Simulation summary

1. wurtzite silicon carbide, electrons in the conduction band: HSE06+SOC thermopower at 900 K for a doping level of 1e+18 cm⁻³ -562 uV/K, thermopower at 900 K for a doping level of 1e+19 cm⁻³ -365 uV/K, thermopower at 900 K for a doping level of 1e+20 cm⁻³ -179 uV/K
2. LaY15O24 (C2), free holes: r2SCAN+SOC (remark: The holes are so heavy that they may hop rather than move in bands, which the calculation assumes) thermopower at 900 K for a doping level of 1e+18 cm⁻³ 838 uV/K, thermopower at 900 K for a doping level of 1e+19 cm⁻³ 640 uV/K, thermopower at 900 K for a doping level of 1e+20 cm⁻³ 442 uV/K, thermopower at 900 K for a doping level of 1e+21 cm⁻³ 245 uV/K
3. PdGa (P2_13), electrons in the conduction band: r2SCAN+SOC (remark: The undoped crystal's own electrons and holes change the coefficient by 10 μV/K or more up to 10²¹ per cm³ at 300 K, up to 10²¹ at 600 K and up to 10²¹ at 900 K, and the second set's often at heavier doping and lower temperature too. Those values, of which some even have their sign reversed, hang on the overlap, and on giving electrons and holes the same relaxation time. HSE06 gives these bands no gap) thermopower at 900 K for a doping level of 1e+18 cm⁻³ 20 uV/K, thermopower at 900 K for a doping level of 1e+19 cm⁻³ 20 uV/K, thermopower at 900 K for a doping level of 1e+20 cm⁻³ 20 uV/K, thermopower at 900 K for a doping level of 1e+21 cm⁻³ 18 uV/K
4. Sr3Al2O6 (tristrontium aluminate) (I4/mmm), electrons in the conduction band: HSE06+SOC thermopower at 900 K for a doping level of 1e+18 cm⁻³ -624 uV/K, thermopower at 900 K for a doping level of 1e+19 cm⁻³ -428 uV/K, thermopower at 900 K for a doping level of 1e+20 cm⁻³ -243 uV/K, thermopower at 900 K for a doping level of 1e+21 cm⁻³ -98 uV/K
5. Dion–Jacobson layered perovskite CsLaNb2O7, electrons in the conduction band: r2SCAN+SOC thermopower at 900 K for a doping level of 1e+18 cm⁻³ -632 uV/K, thermopower at 900 K for a doping level of 1e+19 cm⁻³ -434 uV/K, thermopower at 900 K for a doping level of 1e+20 cm⁻³ -237 uV/K, thermopower at 900 K for a doping level of 1e+21 cm⁻³ -62 uV/K
6. SrMg2BiSb (P3m1), free holes: r2SCAN+SOC (remark: The undoped crystal's own electrons and holes change the coefficient by 10 μV/K or more up to 10¹⁸ per cm³ at 900 K, and the second set's often at heavier doping and lower temperature too. Those values hang on the gap, and on giving electrons and holes the same relaxation time. r2SCAN usually makes a gap too narrow. HSE06 gives these bands a gap of 0.86 eV) thermopower at 900 K for a doping level of 1e+18 cm⁻³ 269 uV/K, thermopower at 900 K for a doping level of 1e+19 cm⁻³ 354 uV/K, thermopower at 900 K for a doping level of 1e+20 cm⁻³ 183 uV/K
7. SrYAl3O7 (Cmm2), free holes: r2SCAN+SOC (remark: The holes are so heavy that they may hop rather than move in bands, which the calculation assumes) thermopower at 900 K for a doping level of 1e+18 cm⁻³ 831 uV/K, thermopower at 900 K for a doping level of 1e+19 cm⁻³ 633 uV/K, thermopower at 900 K for a doping level of 1e+20 cm⁻³ 435 uV/K, thermopower at 900 K for a doping level of 1e+21 cm⁻³ 240 uV/K
8. SiSeS (C2/m), electrons in the conduction band: HSE06+SOC thermopower at 900 K for a doping level of 1e+18 cm⁻³ -666 uV/K, thermopower at 900 K for a doping level of 1e+19 cm⁻³ -468 uV/K, thermopower at 900 K for a doping level of 1e+20 cm⁻³ -273 uV/K, thermopower at 900 K for a doping level of 1e+21 cm⁻³ -110 uV/K
9. SrCa5O6 (C2/m), electrons: HSE06+SOC thermopower at 900 K for a doping level of 1e+18 cm⁻³ -666 uV/K, thermopower at 900 K for a doping level of 1e+19 cm⁻³ -468 uV/K, thermopower at 900 K for a doping level of 1e+20 cm⁻³ -273 uV/K, thermopower at 900 K for a doping level of 1e+21 cm⁻³ -102 uV/K
10. Ga3AlSb4 (P-43m), free holes: r2SCAN+SOC (remark: The undoped crystal's own electrons and holes change the coefficient by 10 μV/K or more up to 10¹⁸ per cm³ at 600 K and up to 10¹⁹ at 900 K, and the second set's often at heavier doping and lower temperature too. Those values, of which some even have their sign reversed, hang on the gap, and on giving electrons and holes the same relaxation time. r2SCAN usually makes a gap too narrow. HSE06 gives these bands a gap of 0.83 eV) thermopower at 900 K for a doping level of 1e+18 cm⁻³ -10 uV/K, thermopower at 900 K for a doping level of 1e+19 cm⁻³ 327 uV/K, thermopower at 900 K for a doping level of 1e+20 cm⁻³ 185 uV/K, thermopower at 900 K for a doping level of 1e+21 cm⁻³ 76 uV/K
11. CaMgP2O7 (calcium magnesium pyrophosphate) (P-1), free holes: HSE06+SOC (remark: The holes are so heavy that they may hop rather than move in bands, which the calculation assumes) thermopower at 900 K for a doping level of 1e+18 cm⁻³ 789 uV/K, thermopower at 900 K for a doping level of 1e+19 cm⁻³ 591 uV/K, thermopower at 900 K for a doping level of 1e+20 cm⁻³ 392 uV/K, thermopower at 900 K for a doping level of 1e+21 cm⁻³ 188 uV/K
12. AlSiP3 (Pnma), electrons in the conduction band: r2SCAN+SOC (remark: The undoped crystal's own electrons and holes change the coefficient by 10 μV/K or more up to 10¹⁸ per cm³ at 600 K and up to 10¹⁹ at 900 K, and the second set's often at heavier doping and lower temperature too. Those values hang on the gap, and on giving electrons and holes the same relaxation time. r2SCAN usually makes a gap too narrow. HSE06 gives these bands a gap of 0.87 eV) thermopower at 900 K for a doping level of 1e+18 cm⁻³ -112 uV/K, thermopower at 900 K for a doping level of 1e+19 cm⁻³ -299 uV/K, thermopower at 900 K for a doping level of 1e+20 cm⁻³ -173 uV/K
13. MgAl2Si2 (P-3m1), electrons in the conduction band: r2SCAN+SOC (remark: The undoped crystal's own electrons and holes change the coefficient by 10 μV/K or more up to 10²⁰ per cm³ at 300 K, up to 10²¹ at 600 K and up to 10²¹ at 900 K, and the second set's often at heavier doping and lower temperature too. Those values hang on the overlap, and on giving electrons and holes the same relaxation time. r2SCAN can close a real gap. HSE06 gives these bands no gap) thermopower at 900 K for a doping level of 1e+18 cm⁻³ -39 uV/K, thermopower at 900 K for a doping level of 1e+19 cm⁻³ -40 uV/K, thermopower at 900 K for a doping level of 1e+20 cm⁻³ -44 uV/K, thermopower at 900 K for a doping level of 1e+21 cm⁻³ -70 uV/K
14. BaSr2S3 (P-3m1), electrons in the conduction band: HSE06+SOC thermopower at 900 K for a doping level of 1e+18 cm⁻³ -640 uV/K, thermopower at 900 K for a doping level of 1e+19 cm⁻³ -442 uV/K, thermopower at 900 K for a doping level of 1e+20 cm⁻³ -249 uV/K, thermopower at 900 K for a doping level of 1e+21 cm⁻³ -85 uV/K
15. AgPdAuF6 (P4_2nm), electrons in the conduction band: r2SCAN+SOC (remark: The undoped crystal's own electrons and holes change the coefficient by 10 μV/K or more up to 10¹⁹ per cm³ at 600 K and up to 10²⁰ at 900 K, and the second set's often at heavier doping and lower temperature too. Those values hang on the gap, and on giving electrons and holes the same relaxation time. r2SCAN usually makes a gap too narrow. HSE06 gives these bands a gap of 1.04 eV) thermopower at 900 K for a doping level of 1e+18 cm⁻³ -268 uV/K, thermopower at 900 K for a doping level of 1e+19 cm⁻³ -273 uV/K, thermopower at 900 K for a doping level of 1e+20 cm⁻³ -285 uV/K, thermopower at 900 K for a doping level of 1e+21 cm⁻³ -159 uV/K
16. rock-salt aluminum nitride, free holes: HSE06+SOC thermopower at 900 K for a doping level of 1e+18 cm⁻³ 778 uV/K, thermopower at 900 K for a doping level of 1e+19 cm⁻³ 579 uV/K, thermopower at 900 K for a doping level of 1e+20 cm⁻³ 382 uV/K, thermopower at 900 K for a doping level of 1e+21 cm⁻³ 193 uV/K